First-principles data

- single Zn impurity on a subsurface Ni site 5.2 Å deep in ferromagnetic Ni(100): rev-vdW-DF2 height of Zn above the clean surface's top atoms -5.17 Å, displacement of Zn from the lattice site 0.02 Å, distance from Zn to the nearest Ni 2.48 Å, Bader charge of Zn 0.28 e, change in the slab's magnetic moment -1.6 μB, largest displacement of a host atom 0.05 Å